Computed values

HSE06 run on 4H-SiC, interstitial carbon, 4H polytype, charge state -1, S = 1/2, approximately Cs symmetry finished: summed spin population Σρ(C) = 0.85 electrons, summed spin population Σρ(Si) = 0.15 electrons